DFT results

According to r²SCAN, Hf₃TcRu₂ (P4/mmm) has an interband contribution to ε2 at 0.5 eV of 24, an interband contribution to ε2 at 0.75 eV of 8.3, an interband contribution to ε2 at 1 eV of 8.3, an interband contribution to ε2 at 1.25 eV of 11, an interband contribution to ε2 at 1.5 eV of 16 and an interband contribution to ε2 at 2 eV of 23.